Computed values

When the splitting of surface-bound N2H4 into 2 surface-bound NH2 fragments on the (110) face of molybdenum already carrying 7.1 NH per square nanometer (supercell area of 1.12 nm²) is calculated with RPBE//rev-vdW-DF2 (remark: the layer has a lower arrangement that the search missed; the search may have missed a lower arrangement of the layer; any barrier to entering the layer is left out), the apparent activation energy relative to the gas-phase reactant is 0.13 eV.
We ran rev-vdW-DF2 on the splitting of surface-bound HCOOH into surface-bound HCOO and H on the ruthenium (0001) surface already carrying 1.9 ethylcyclopentadienyl ligands per square nanometer (supercell area of 1.59 nm²) (remark: this method missed its lab check on clean surfaces' barriers; any barrier to entering the layer is left out) and found that its apparent activation energy relative to the gas-phase reactant is -0.61 eV.